| crystal | space group | case | functional | remark | result |
|---|---|---|---|---|---|
| quartz (SiO2) | P3221, No. 154 | (Va(O) + Va(O)) complex, μ_tot(q = +2) = 0 μB, μ_tot(q = +1) = 1 μB | DD-r2SCAN | one charge is never the lowest (negative U); an unsure charge correction; such values missed their lab check | reorganization energy in charge state +2, from the optimized geometry of charge state +1 1.74 eV; SHR in charge state +2, from the geometry of charge state +1 45; effective vibrational quantum ħΩ at charge +2 along the generalized coordinate Q between charge states +2 and +1 33 meV; reorganization energy in charge state +1, from the optimized geometry of charge state +2 1.81 eV; SHR in charge state +1, from the geometry of charge state +2 38; effective vibrational quantum ħΩ at charge +1 along the generalized coordinate Q between charge states +2 and +1 42 meV |
| rutile SnO2 | P42/mnm | Y on Sn's site, net spin 2 μB at charge +1 and 1 μB at charge 0 | HISS | such values missed their lab check | reorganization energy in charge state +1, from the optimized geometry of charge state 0 1.38 eV; SHR in charge state +1, from the geometry of charge state 0 46; effective vibrational quantum ħΩ at charge +1 along the generalized coordinate Q between charge states +1 and 0 26 meV; reorganization energy in charge state 0, from the optimized geometry of charge state +1 1.48 eV; SHR in charge state 0, from the geometry of charge state +1 45; effective vibrational quantum ħΩ at charge 0 along the generalized coordinate Q between charge states +1 and 0 29 meV |
| zinc-blende SiGe | F-43m, No. 216 | (P(Si) + Va(Si)) complex, ordered compound, not a random alloy, M_tot(q = -1) = 2 μB, M_tot(q = -2) = 1 μB | r2SCAN | the same atoms are lower as another defect; the spin is unsure; such values missed their lab check | reorganization energy in charge state -1, from the optimized geometry of charge state -2 0.13 eV; SHR in charge state -1, from the geometry of charge state -2 11; effective vibrational quantum ħΩ at charge -1 along the generalized coordinate Q between charge states -1 and -2 12 meV; reorganization energy in charge state -2, from the optimized geometry of charge state -1 0.11 eV; SHR in charge state -2, from the geometry of charge state -1 9.8; effective vibrational quantum ħΩ at charge -2 along the generalized coordinate Q between charge states -1 and -2 11 meV |
| AlN (aluminum nitride) | - | (Mg(Al) + Va(Al)) complex, μ_tot(q = 0) = 2 μB, μ_tot(q = -1) = 3 μB | r2SCAN | the spin is unsure; may be a broken-symmetry spin state; such values missed their lab check | reorganization energy in charge state 0, from the optimized geometry of charge state -1 0.40 eV; SHR in charge state 0, from the geometry of charge state -1 5.7; effective vibrational quantum ħΩ at charge 0 along the generalized coordinate Q between charge states 0 and -1 51 meV; reorganization energy in charge state -1, from the optimized geometry of charge state 0 0.41 eV; SHR in charge state -1, from the geometry of charge state 0 5.8; effective vibrational quantum ħΩ at charge -1 along the generalized coordinate Q between charge states 0 and -1 52 meV |
| monoclinic ZrO2 | P21/c, No. 14 | Tc(Zr) defect, μ_tot(q = +1) = 2 μB, μ_tot(q = 0) = 3 μB | HISS | such values missed their lab check | reorganization energy in charge state +1, from the optimized geometry of charge state 0 1.39 eV; SHR in charge state +1, from the geometry of charge state 0 32; effective vibrational quantum ħΩ at charge +1 along the generalized coordinate Q between charge states +1 and 0 39 meV; reorganization energy in charge state 0, from the optimized geometry of charge state +1 1.74 eV; SHR in charge state 0, from the geometry of charge state +1 54; effective vibrational quantum ħΩ at charge 0 along the generalized coordinate Q between charge states +1 and 0 29 meV |
| 4H-SiC | - | (Sc(Si) + Va(Si)) complex, both on k sites of Si, spin moment 2 μB in charge state -1 and 3 μB in charge state -2, metastable in charge state -2 | HSE06 | the same atoms are lower as another defect; the spin is unsure; a lower electronic state was found; the pair isn't bound at some charges; such values missed their lab check | reorganization energy in charge state -1, from the optimized geometry of charge state -2 0.57 eV; reorganization energy in charge state -2, from the optimized geometry of charge state -1 1.81 eV |
| baddeleyite-type HfO2 | - | (Sr(Hf) + Va(O)) complex, on O bonded to 3 Hf at 2.08 Å on average, magnetization 0 μB per cell at charge 0 and 1 μB per cell at charge -1 | r2SCAN | such values missed their lab check | reorganization energy in charge state 0, from the optimized geometry of charge state -1 1.25 eV; SHR in charge state 0, from the geometry of charge state -1 41; effective vibrational quantum ħΩ at charge 0 along the generalized coordinate Q between charge states 0 and -1 25 meV; reorganization energy in charge state -1, from the optimized geometry of charge state 0 1.25 eV; SHR in charge state -1, from the geometry of charge state 0 39; effective vibrational quantum ħΩ at charge -1 along the generalized coordinate Q between charge states 0 and -1 27 meV |
| InGaZnO4 (indium gallium zinc oxide) | P2/m, No. 10 | (Al(Ga) + Va(Ga)) complex, cation-ordered cell, M = 1 μB at charge -2, M = 0 μB at charge -3, metastable structure in charge state -3 | r2SCAN | such values missed their lab check | reorganization energy in charge state -2, from the optimized geometry of charge state -3 0.37 eV; SHR in charge state -2, from the geometry of charge state -3 11; effective vibrational quantum ħΩ at charge -2 along the generalized coordinate Q between charge states -2 and -3 15 meV; reorganization energy in charge state -3, from the optimized geometry of charge state -2 0.88 eV; SHR in charge state -3, from the geometry of charge state -2 33; effective vibrational quantum ħΩ at charge -3 along the generalized coordinate Q between charge states -2 and -3 21 meV |
| β-Si3N4 | - | (Va(N) + H(i)) complex, N site type: 3 × Si at mean 1.74 Å, spin polarization 1 μB at q = -1 and 0 μB at q = -2, metastable minimum used for q = -2 | HISS | one charge is never the lowest (negative U); such values missed their lab check | reorganization energy in charge state -1, from the optimized geometry of charge state -2 1.16 eV; SHR in charge state -1, from the geometry of charge state -2 20; effective vibrational quantum ħΩ at charge -1 along the generalized coordinate Q between charge states -1 and -2 53 meV; reorganization energy in charge state -2, from the optimized geometry of charge state -1 1.22 eV; SHR in charge state -2, from the geometry of charge state -1 20; effective vibrational quantum ħΩ at charge -2 along the generalized coordinate Q between charge states -1 and -2 57 meV |
| bixbyite Y2O3 | - | Bi(Y) defect, Y site type: 6 × O at mean 2.28 Å, spin polarization 1 μB at q = -1 and 0 μB at q = -2, metastable minimum used for q = -1 | HSE06 | one charge is never the lowest (negative U); such values missed their lab check | reorganization energy in charge state -1, from the optimized geometry of charge state -2 1.11 eV; SHR in charge state -1, from the geometry of charge state -2 45; effective vibrational quantum ħΩ at charge -1 along the generalized coordinate Q between charge states -1 and -2 20 meV; reorganization energy in charge state -2, from the optimized geometry of charge state -1 1.21 eV; SHR in charge state -2, from the geometry of charge state -1 48; effective vibrational quantum ħΩ at charge -2 along the generalized coordinate Q between charge states -1 and -2 21 meV |
| BN | F-43m, No. 216 | Cr(B) defect, μ_tot(q = -1) = 4 μB, μ_tot(q = -2) = 5 μB | HISS | such values missed their lab check | reorganization energy in charge state -1, from the optimized geometry of charge state -2 0.47 eV; SHR in charge state -1, from the geometry of charge state -2 3.8; effective vibrational quantum ħΩ at charge -1 along the generalized coordinate Q between charge states -1 and -2 111 meV; reorganization energy in charge state -2, from the optimized geometry of charge state -1 0.47 eV; SHR in charge state -2, from the geometry of charge state -1 3.8; effective vibrational quantum ħΩ at charge -2 along the generalized coordinate Q between charge states -1 and -2 110 meV |
| bixbyite In2O3 | - | Rh(In) defect, on In bonded to 6 O at 2.18 Å on average, magnetization 1 μB per cell at charge +1 and 0 μB per cell at charge 0 | DD-r2SCAN | such values missed their lab check | reorganization energy in charge state +1, from the optimized geometry of charge state 0 0.69 eV; SHR in charge state +1, from the geometry of charge state 0 13; effective vibrational quantum ħΩ at charge +1 along the generalized coordinate Q between charge states +1 and 0 50 meV; reorganization energy in charge state 0, from the optimized geometry of charge state +1 0.74 eV; SHR in charge state 0, from the geometry of charge state +1 14; effective vibrational quantum ħΩ at charge 0 along the generalized coordinate Q between charge states +1 and 0 49 meV |
| HfZrO4 | Pc | Ag on Hf's site, net spin 1 μB at charge 0 and 0 μB at charge -1 | DD-r2SCAN | such values missed their lab check | reorganization energy in charge state 0, from the optimized geometry of charge state -1 0.99 eV; SHR in charge state 0, from the geometry of charge state -1 23; effective vibrational quantum ħΩ at charge 0 along the generalized coordinate Q between charge states 0 and -1 35 meV; reorganization energy in charge state -1, from the optimized geometry of charge state 0 1.32 eV; SHR in charge state -1, from the geometry of charge state 0 30; effective vibrational quantum ħΩ at charge -1 along the generalized coordinate Q between charge states 0 and -1 40 meV |
| β-Ga2O3 | - | Co(Ga) defect, Ga site type: 6 × O at mean 2.00 Å, spin polarization 2 μB at q = 0 and 3 μB at q = -1, metastable minimum used for q = 0 | r2SCAN | a lower electronic state was found; such values missed their lab check | reorganization energy in charge state 0, from the optimized geometry of charge state -1 0.97 eV; SHR in charge state 0, from the geometry of charge state -1 18; effective vibrational quantum ħΩ at charge 0 along the generalized coordinate Q between charge states 0 and -1 46 meV; reorganization energy in charge state -1, from the optimized geometry of charge state 0 1.04 eV; SHR in charge state -1, from the geometry of charge state 0 21; effective vibrational quantum ħΩ at charge -1 along the generalized coordinate Q between charge states 0 and -1 43 meV |
| hexagonal La2O3 | P-3m1, No. 164 | C(La) defect, total magnetic moment 0 μB for q = -1 and 1 μB for q = -2, metastable configuration at q = -1 | HISS | it has rearranged away from the named sites; one charge is never the lowest (negative U); the same atoms are lower as another defect; such values missed their lab check | reorganization energy in charge state -1, from the optimized geometry of charge state -2 1.50 eV; SHR in charge state -1, from the geometry of charge state -2 45; effective vibrational quantum ħΩ at charge -1 along the generalized coordinate Q between charge states -1 and -2 29 meV; effective vibrational quantum ħΩ at charge -2 along the generalized coordinate Q between charge states -1 and -2 32 meV |
| MgO (magnesium oxide) | - | Mn(Mg) defect, μ_tot(q = +1) = 4 μB, μ_tot(q = 0) = 5 μB | HSE06 | such values missed their lab check | reorganization energy in charge state +1, from the optimized geometry of charge state 0 1.60 eV; SHR in charge state +1, from the geometry of charge state 0 23; effective vibrational quantum ħΩ at charge +1 along the generalized coordinate Q between charge states +1 and 0 65 meV; reorganization energy in charge state 0, from the optimized geometry of charge state +1 1.81 eV; SHR in charge state 0, from the geometry of charge state +1 26; effective vibrational quantum ħΩ at charge 0 along the generalized coordinate Q between charge states +1 and 0 65 meV |
| ZnSe (zinc selenide) | - | Va(Zn) defect, total magnetic moment 0 μB for q = 0 and 1 μB for q = -1, metastable configuration at q = -1 | r2SCAN | the spin is unsure; one charge would lose its carrier to a band; such values missed their lab check | reorganization energy in charge state -1, from the optimized geometry of charge state 0 2.07 eV |
| α-Al2O3 | R-3c | Re on Al's site, net spin 0 μB at charge +4 and 1 μB at charge +3 | r2SCAN | an unsure charge correction; such values missed their lab check | reorganization energy in charge state +4, from the optimized geometry of charge state +3 0.94 eV; SHR in charge state +4, from the geometry of charge state +3 12; effective vibrational quantum ħΩ at charge +4 along the generalized coordinate Q between charge states +4 and +3 63 meV; reorganization energy in charge state +3, from the optimized geometry of charge state +4 0.98 eV; SHR in charge state +3, from the geometry of charge state +4 13; effective vibrational quantum ħΩ at charge +3 along the generalized coordinate Q between charge states +4 and +3 64 meV |
| rutile TiO2 | - | Mn(Ti) defect, μ_tot(q = 0) = 3 μB, μ_tot(q = -1) = 4 μB | r2SCAN | depends on the cell's size; such values missed their lab check | reorganization energy in charge state 0, from the optimized geometry of charge state -1 0.83 eV; SHR in charge state 0, from the geometry of charge state -1 19; effective vibrational quantum ħΩ at charge 0 along the generalized coordinate Q between charge states 0 and -1 36 meV; reorganization energy in charge state -1, from the optimized geometry of charge state 0 0.70 eV; SHR in charge state -1, from the geometry of charge state 0 16; effective vibrational quantum ħΩ at charge -1 along the generalized coordinate Q between charge states 0 and -1 34 meV |
| GaAs (gallium arsenide) | - | (As(Ga) + Va(Ga)) complex, μ_tot(q = +1) = 2 μB, μ_tot(q = 0) = 1 μB | r2SCAN | the same atoms are lower as another defect; the spin is unsure; depends on the cell's size; such values missed their lab check | reorganization energy in charge state +1, from the optimized geometry of charge state 0 0.07 eV; SHR in charge state +1, from the geometry of charge state 0 5.5; effective vibrational quantum ħΩ at charge +1 along the generalized coordinate Q between charge states +1 and 0 10 meV; reorganization energy in charge state 0, from the optimized geometry of charge state +1 0.09 eV; SHR in charge state 0, from the geometry of charge state +1 6.8; effective vibrational quantum ħΩ at charge 0 along the generalized coordinate Q between charge states +1 and 0 12 meV |
| GaN (gallium nitride) | - | (S(N) + H(i)) complex, μ_tot(q = +2) = 0 μB, μ_tot(q = +1) = 1 μB | DD-r2SCAN | one charge is never the lowest (negative U); the pair isn't bound at some charges; such values missed their lab check | reorganization energy in charge state +2, from the optimized geometry of charge state +1 0.96 eV; SHR in charge state +2, from the geometry of charge state +1 27; effective vibrational quantum ħΩ at charge +2 along the generalized coordinate Q between charge states +2 and +1 32 meV; effective vibrational quantum ħΩ at charge +1 along the generalized coordinate Q between charge states +2 and +1 35 meV; emission bandwidth at 0 K for hole capture by a center of charge +1 0.46 eV |
| rhombohedral perovskite LaAlO3 | - | Co(Al) defect, μ_tot(q = -1) = 3 μB, μ_tot(q = -2) = 2 μB | DD-r2SCAN | a lower electronic state was found; such values missed their lab check | reorganization energy in charge state -1, from the optimized geometry of charge state -2 1.00 eV; SHR in charge state -1, from the geometry of charge state -2 24; effective vibrational quantum ħΩ at charge -1 along the generalized coordinate Q between charge states -1 and -2 34 meV; reorganization energy in charge state -2, from the optimized geometry of charge state -1 0.95 eV; SHR in charge state -2, from the geometry of charge state -1 23; effective vibrational quantum ħΩ at charge -2 along the generalized coordinate Q between charge states -1 and -2 33 meV |
| Si | - | Gd(Si) defect | DD-RSH-CAM | not converged with the cell's size; a charge may not be stable; unreliable, as a larger cell changes the relaxation energy greatly; this method missed its lab check on levels | relaxation energy for hole capture in charge state -1 0.20 eV |
| sphalerite (ZnS) | - | Ge(Zn) defect, μ_tot(q = +2) = 0 μB, μ_tot(q = +1) = 1 μB | HISS | such values missed their lab check | reorganization energy in charge state +2, from the optimized geometry of charge state +1 0.91 eV; SHR in charge state +2, from the geometry of charge state +1 24; effective vibrational quantum ħΩ at charge +2 along the generalized coordinate Q between charge states +2 and +1 37 meV; reorganization energy in charge state +1, from the optimized geometry of charge state +2 0.92 eV; SHR in charge state +1, from the geometry of charge state +2 27; effective vibrational quantum ħΩ at charge +1 along the generalized coordinate Q between charge states +2 and +1 33 meV |
| cubic C | Fd3̄m, cubic | substitutional manganese impurity, spin state with total moment 1 μB for defect charge 0 and 0 μB for defect charge -1 | r2SCAN | such values missed their lab check | reorganization energy in charge state 0, from the optimized geometry of charge state -1 0.04 eV; SHR in charge state 0, from the geometry of charge state -1 0.36; effective vibrational quantum ħΩ at charge 0 along the generalized coordinate Q between charge states 0 and -1 98 meV; reorganization energy in charge state -1, from the optimized geometry of charge state 0 0.04 eV; SHR in charge state -1, from the geometry of charge state 0 0.36; effective vibrational quantum ħΩ at charge -1 along the generalized coordinate Q between charge states 0 and -1 100 meV |
| alpha-CaF2 | - | Va(F) defect, μ_tot(q = +1) = 0 μB, μ_tot(q = 0) = 1 μB | HSE06 | from an extrapolated curve; such values missed their lab check | reorganization energy in charge state 0, from the optimized geometry of charge state +1 1.95 eV; SHR in charge state 0, from the geometry of charge state +1 52 |